Simulation summary

r2SCAN+rVV10 run on freestanding ZrO2 membrane with (001) faces and 6 cation layers, derived from the monoclinic P21/c polymorph, 2×1 cell, bare, doped with 1 Ta for Zr and 1 N for O per 54 Å² cell, dopants in the outermost cation layer (remark: not checked against measurements) finished: average change in bond vectors upon doping, cation layer 1 counted from the surface near the dopants = 0.09 Å, average change in bond vectors upon doping, cation layer 2 counted from the surface near the dopants = 0.05 Å, average change in bond vectors upon doping, cation layer 3 counted from the surface near the dopants = 0.02 Å, average change in bond vectors upon doping, cation layer 4 counted from the surface near the dopants = 0.01 Å, average change in bond vectors upon doping, cation layer 5 counted from the surface near the dopants = 0.00 Å, average change in bond vectors upon doping, cation layer 6 counted from the surface near the dopants = 0.00 Å
r2SCAN+rVV10 run on free-standing (101) slab of tetragonal (P42/nmc) ZrO2 with 6 cation layers, indexed on a 3.6 × 3.6 × 5.2 Å cell, bare, doped with 2 Nd for Zr and 1 O vacancy per 45 Å² cell, dopants in the middle layers (remark: not checked against measurements; the doped film is only metastable) finished: mean doping-induced bond-vector change in cation layer 1 from the surface, averaged over both faces = 0.21 Å, mean doping-induced bond-vector change in cation layer 2 from the surface, averaged over both faces = 0.30 Å, mean doping-induced bond-vector change in cation layer 3 from the surface, averaged over both faces = 0.25 Å